Computed values

C2H8AtN (C2/m) / N12 (remark: doubtful: it includes the strain energy of another functional's geometry) / formation energy from the elements -0.27 eV atom⁻¹
Sn3Mg4Se5Te2 (R3m, no. 160) / r2SCAN / formation energy from the elements -0.86 eV atom⁻¹
Ta2CoGe2 (C2/m, no. 12) / r2SCAN / formation energy from the elements -0.25 eV atom⁻¹
Ti2FeCo (P4/mmm) / PBEsol / formation energy from the elements -0.45 eV atom⁻¹
Mg4CaBaSb4 (Cmme, no. 67) / mBEEF (remark: doubtful: it includes the strain energy of another functional's geometry) / formation energy from the elements -0.70 eV atom⁻¹
Sc3Cu (Cmcm) / r2SCAN / formation energy from the elements -0.12 eV atom⁻¹
FeWV6 (P4/mmm, no. 123) / SevenNet-l3i5 (machine-learned potential) / formation energy from the elements -0.11 eV atom⁻¹
Mn2CoMg (F-43m) / PET-OMat-S (machine-learned potential) / formation energy from the elements 0.17 eV atom⁻¹